DFT results

Task: estimate the transition-state theory on ωB97M-V//r2SCAN+rVV10 result for 1-hexyne adsorbed on amorphous SiO2 with 4.1 OH/nm² (at a gas pressure of 10 Pa, in a 1.45 nm² simulation cell) (remark: not checked against measurements; one patch of a glass that a learned potential made; the slab has a lower form).
Answer: lg θ_eq for molecular adsorption at 250 °C, with no reactions considered -4.6